{"compound": "uncovered GaN(10-10) surface", "system": "reaction H2 → H* + H* (dissociative adsorption), 0.99 nm² simulation cell", "method": "HSE06-D3(BJ)//r2SCAN+rVV10", "remark": "not checked against measurements", "adsorption energy before reaction (negative if bound) [eV]": -0.20, "reaction energy (from the separated reactants to the product) [eV]": -1.52, "reaction energy (from the separated reactants to the product, at the best site found) [eV]": -2.01}
{"compound": "F/Ge(110) at a coverage of one F on every top-layer Ge atom", "system": "etch step (*Ge)(*GeF)2GeF + H2O(g) → (*Ge)(*GeF)GeF(OH) + *GeHF (H2O breaking the Ge-Ge chain bond), lateral cell size: 1.36 nm²", "method": "r2SCAN+rVV10", "remark": "not checked against measurements", "adsorption energy before reaction (negative if bound) [eV]": -0.63, "reaction energy (from the separated reactants to the product) [eV]": 0.30}
{"compound": "Si(110), with one H on each top Si atom", "system": "etch step (*Si)(*SiH)2Si• + CF4(g) → (*Si)(*SiH)2SiF + CF3(g) (the dangling bond taking F from CF4), 1.25 nm² cell", "method": "r2SCAN+rVV10", "remark": "not checked against measurements", "adsorption energy before reaction (negative if bound) [eV]": -0.14, "reaction energy (from the separated reactants to the separated products) [eV]": -0.29, "reaction energy (from the separated reactants to the adsorbed products, before desorption) [eV]": -0.47, "desorption energy of the gaseous product [eV]": 0.19}
{"compound": "α-quartz SiO2(0001) with a silanol number of 9.7 OH/nm² (all geminal)", "system": "etch step (*O)2SiF2 + ClF3(g) → (*O)SiF3 + *OClF2 (ClF3 breaking the Si-O back bond), lateral cell size: 1.44 nm²", "method": "RPBE//r2SCAN+rVV10", "remark": "not checked against measurements", "adsorption energy before reaction (negative if bound) [eV]": -0.12, "reaction energy (from the separated reactants to the product) [eV]": 1.61}
{"compound": "(0001) LaF3 surface", "system": "ligand transfer F* + HI → I* + HF, which hands I to a top La atom (originally bonded to 9 F), in-plane supercell area: 1.33 nm2", "method": "RPBE//r2SCAN+rVV10", "remark": "not checked against measurements; other bonds change too", "adsorption energy before reaction (negative if bound) [eV]": 0.20, "reaction energy (from the separated reactants to the separated products) [eV]": 0.17, "reaction energy (from the separated reactants to the adsorbed products, before desorption) [eV]": -0.01, "desorption energy of the gaseous product [eV]": 0.19}
{"compound": "β-Si3N4(0001) with 6.0 × 10¹⁴ F/cm² and 6.0 × 10¹⁴ NH/cm²", "system": "etch step (*N)2SiF2 + H(g) → (*N)SiF2• + *NH (H• breaking the Si-N back bond, from the N side; once the site has reacted with 1 HF; the site also has a dative bond to *NH2), lateral cell size: 1.50 nm²", "method": "rev-vdW-DF2//r2SCAN+rVV10", "remark": "not checked against measurements", "adsorption energy before reaction (negative if bound) [eV]": -0.06, "reaction energy (from the separated reactants to the product) [eV]": 0.46, "reaction energy (from the separated reactants to the product, at the best site found) [eV]": -0.21}
{"compound": "clean InAs(111)B-2×2", "system": "reaction SiH4(g) → SiH3* + H* (dissociative adsorption) at two atoms of one trimer (bare As and bare As), 1.92 nm² cell", "method": "r2SCAN+rVV10", "remark": "not checked against measurements", "adsorption energy before reaction (negative if bound) [eV]": -0.28}
{"compound": "hydroxylated bixbyite In2O3(111), with 3.4 bridging OH per nm²", "system": "reaction O-H* + SiH3(NiPr2) → O-SiH3* + HNiPr2 (first ligand exchange), 1.78 nm² cell", "method": "HSE06-D3(BJ)//r2SCAN+rVV10", "remark": "not checked against measurements", "adsorption energy before reaction (negative if bound) [eV]": -1.10, "reaction energy (from the separated reactants to the separated products) [eV]": -0.07, "reaction energy (from the separated reactants to the separated products, at the best site found) [eV]": -0.99, "reaction energy (from the separated reactants to the adsorbed products, before desorption) [eV]": -1.39, "desorption energy of the gaseous product [eV]": 1.32}